In the lab, Dy2S3 (Th3P4 type, I-43d) shows an optical gap of 3.0 eV (approximate absorption edge, composition near Dy2S3). According to hybrid DFT (HSE06), Dy2S3 in R-3c (remark: 4f levels left out) has a theoretical energy band gap of 3.34 eV.

According to r2SCAN+U, CrSi2O5 in C2/m has a largest site-resolved magnetic moment of 2.91 Bohr magnetons, a spontaneous magnetization of 0.00 T and a ferromagnetic stabilization energy relative to the lowest competing magnetic order of -160 meV per magnetic atom.

At the hybrid DFT (HSE06) level, NaMgF₃ in Pnma, No. 62 shows a theoretical E_g^dir of 9.56 eV.

At the r2SCAN+rVV10 level, RbRe3Br10 in C2/m shows an average volume per atom of 29.1 A^3/atom.